Computed values

With r²SCAN+rVV10, we obtain for the etch step (*Ge)2SiCl2 + Cl2(g) → (*Ge)SiCl3 + *GeCl (Cl2 breaking the Si-Ge back bond; once the site has reacted with 1 Cl2; Ge in place of three of the site's Si neighbours) on Si(100)-(2×1), with one Cl on each dimer atom (1.18 nm² cell) (remark: not checked against measurements; includes the strain of a crowded layer) an adsorption energy E_ads prior to reaction, with negative values for exothermic adsorption of -0.23 eV and a reaction energy relative to the separated reactants of -2.54 eV.
With HSE06-D3(BJ)//r²SCAN+rVV10, we obtain for the reaction O-SiH2I* + O3 → O-SiHI(OOOH)* (oxidant's insertion; following O-H* + SiH2I2 → O-SiH2I* + HI; the grafted Si is bonded to one O of the surface) on low-cristobalite SiO2(101) with 4.9 single silanol groups per square nanometre (1.63 nm² surface cell) (remark: not checked against measurements) an E_ads of the unreacted molecule (negative = bound) of -0.16 eV and a reaction energy from separated reactants to product of -3.79 eV.
Calculations on the reaction GeCl2(g) → GeCl2* (addition to dangling bonds; the Ge atom bridges the two sites) at two bonded surface atoms (bare Ge and bare Ge) on otherwise H-terminated Si(110) (1.25 nm² surface cell) with HSE06-D3(BJ)//r²SCAN+rVV10 with a CCSD(T) cluster correction (remark: not checked against measurements; one of the step's bonds has already formed) yield an E_ads of the unreacted molecule (negative = bound) of -0.82 eV.